Calculated properties

substitutional chlorine impurity (Cl_O) in amorphous In-Ga-Zn-O of composition In:Ga:Zn = 5:1:3 by HISS (remark: a learned potential made the glass; not checked against measurements; the sites that gave a value needn't be typical) -> standard deviation over sites of the reaction energy for filling the O vacancy from ½Cl2 (charge 0 when empty, +1 when filled, Fermi level at the CBM) 0.73 eV, standard deviation over sites of the reaction energy for filling the O vacancy from ½Cl2 (charge +2 when empty, +1 when filled, Fermi level at the CBM) 1.20 eV